## wurtzite CdS (space group P63mc)
vdW-DF3-opt2 results
E_form: -0.65 eV atom⁻¹
measured: formation enthalpy -162 kJ/mol (α (hexagonal), 298 K)